DFT results

compound; symmetry; case; theory; result
SnSi₂C₃; Cmc2₁; -; GW (G0W0 from PBE); theoretical lowest direct band-gap energy E_dir 3.224 eV
Ga₂BAs₃; Imm2; -; LDA; theoretical lowest direct band-gap energy E_dir 0.864 eV
CoFe; Cmmm; uniaxially strained by +4.5% along [100]; PBEsol; "maximum distance from Fe to its first-shell neighbors 2.448 Å; average transverse strain -1.681 %"
Ga3Al3P5As; P3m1; -0.5% biaxial strain in the (0001) plane; HSE06@PBE; theoretical energy band gap 1.94 eV